First-principles data

| Compound | Space group | Case | Theory | Result |
|---|---|---|---|---|
| Ti2RuNiGe2 (titanium ruthenium nickel germanide) | Pmn2_1 | silicon atom occupying a germanium lattice site (next to 1 Ni, 3 Ru and 5 Ti), sublattice concentration 1/8 | DFT (PBEsol) | density of states within about 0.4 eV of the Fermi level 0.680 states/eV per atom |
| RhNiCuZn intermetallic | F-43m | (1 1 0)-oriented surface, thickness t = 6.1 Å | r2SCAN meta-GGA | computed band gap 0.00 eV |